Calculated properties

Task: estimate the ωB97M-V//r²SCAN+rVV10 result for the reaction Zr(C2H5)2* + F* + Zn(C2H5)2(g) → Zr(C2H5)3* + ZnF(C2H5)(g) at a top Zr atom (originally bonded to already come out onto the surface, 6.4 Å from its site, and has 6 F) on F-covered monoclinic ZrO₂(1̄11), 18.0 F atoms/nm² (on a reconstructed surface, cell area 1.33 nm²) (remark: not checked against measurements; includes a rearrangement of the surface; the surface has many rebuilt forms, and lower ones may exist; the surface is metastable, as it has a lower form).
Answer: energy of reaction for ligand uptake 1.64 eV